DFT results

B2GP-PLYP-D3(BJ)//ωB97X-D3(BJ) run on gas-phase dissociative ionization e⁻ + MoCp2(NH2) → MoCp2 + NH2⁺ + 2 e⁻ (remark: not checked against measurements) finished: thermochemical threshold energy at 0 K = 13.54 eV
ωB97X-D3(BJ) run on gaseous GeCl3(NEt2)⁻, doublet, anion of: trichloro(diethylamino)germane finished: highest Hirshfeld spin population on one Cl atom = 0.20, Hirshfeld spin population on the diethylamido ligand = 0.06
ωB97M-V//ωB97X-D3(BJ) run on gas-phase dissociation In(O)Me⁻ → InO⁻ + CH3 (remark: not checked against measurements) finished: dissociation energy at 0 K = 0.85 eV
PBEsol run on cubic boron arsenide (No. 216), F_i, in the lowest-energy configuration along its migration path (remark: a rival form or path lies close; not checked against measurements) finished: isotropic principal value of the elastic dipole (positive if it expands the crystal) (charge -1, Fermi level at the valence band top) = 9.2 eV
ωB97M-V//ωB97X-D3(BJ) run on gas-phase dissociation CaMe⁺ → Ca + CH3⁺ (remark: not checked against measurements) finished: dissociation energy at 0 K = 5.75 eV
r²SCAN run on wz-AlN with Si and compensating vacancies on 6.25% and 2.08% of the cation lattice sites, respectively, film orientation (0001), 0% biaxial strain, Al44Si3N48 simulation cell, one quasi-random structure (remark: not checked against measurements) finished: longitudinal sound speed along c at open circuit = 11.08 km/s
r²SCAN run on silicon (Si), N_Si-Zn_Si, charge -1, C3v symmetry, local vibrational mode: the only one, 2-fold degenerate finished: isotope shift of the harmonic wavenumber (¹⁵N in place of ¹⁴N at the defect's N) = -16.6 cm-1
r²SCAN+rVV10 run on a-Al2O3 (7.2 OH/nm²), reaction SiMe3(OMe) → SiMe3* + OMe* (SiMe3(OMe) = methoxytrimethylsilane), cell footprint 1.11 nm² (remark: one patch of a glass that a learned potential made; the slab has a lower form) finished: Si-O distance at the transition state (a bond that the reaction forms) = 1.81 Å, O-Al distance at the transition state (a bond that the reaction forms) = 1.78 Å, Si-O distance at the transition state (a bond that the reaction breaks) = 2.33 Å, lower bound on the transition state's imaginary frequency = 61 cm-1
r²SCAN run on cubic nickel disilicide (NiSi2) (No. 225), Cu_i (remark: not checked against measurements; the real crystal may never be dilute in its defects) finished: formation energy relative to that of Cu's most stable site (extreme Ni-rich limit, where a native defect costs no energy) = 3.12 eV, formation energy relative to that of Cu's most stable site (extreme Si-rich limit, where a native defect costs no energy) = 2.92 eV, formation energy relative to that of Cu's most stable site (chemical potentials midway between their two extremes) = 2.74 eV
r²SCAN run on Ti solute diffusion in the bcc Mo lattice (remark: this method missed its lab check) finished: activation energy including any defect formation = 4.56 eV
HISS run on an O vacancy near the interface of HfSiO4 on Si(001), 0.4 Å into the amorphous HfSiO4 from interface 1, the upper (001) face of Si against HfSiO4, at a site bonded to 1 Hf + 1 Si, Fermi level at the VBM of Si, against O2 molecules (remark: one site in one model; a lower structure may be missing; not checked against measurements) finished: formation energy (charge +2) = 4.90 eV
ωB97M-V//ωB97X-D3(BJ) run on gas-phase dissociation Fe(OH)(Me-amd)⁺ → Fe(Me-amd)⁺ + OH, Me-amd: N,N'-dimethylacetamidinato (remark: not checked against measurements) finished: dissociation energy at 0 K = 3.33 eV